Computed values

Ti(CH3O)3Br + CH3OH → Ti(CH3O)4 + HBr (gas-phase protonolysis) was studied in collision-limit rate theory on CCSD(T)//ωB97X-D3(BJ) (remark: the same calculation in ωB97M-V missed its lab check on rates; no saddle was found, and the real rate may be far lower; a second search found a slower path, over a saddle), where its log10 of an upper bound on the rate constant in cm³ molecule⁻¹ s⁻¹ (100 °C, high-pressure limit) equals -15.3, its log10 of an upper bound on the rate constant in cm³ molecule⁻¹ s⁻¹ (200 °C, high-pressure limit) equals -14.2, its log10 of an upper bound on the rate constant in cm³ molecule⁻¹ s⁻¹ (300 °C, high-pressure limit) equals -13.5 and its log10 of an upper bound on the rate constant in cm³ molecule⁻¹ s⁻¹ (400 °C, high-pressure limit) equals -13.0.
Within r2SCAN on HSE06 geometries, Mg on Ga's site next to Mn on Ga's site in wurtzite GaN (P63mc) (charge +1, spin 1, about Cs symmetry, nucleus: Mg with 4 N at 2.02 to 2.14 Å, part of the defect, 3.19 Å from the atom with the most spin) (remark: the isotropic part lacks core polarization) is found to have an isotropic ²⁵Mg hyperfine coupling a of -0.96 MHz and an axial ²⁵Mg hyperfine coupling b (A∥ = a + 2b) of -0.19 MHz.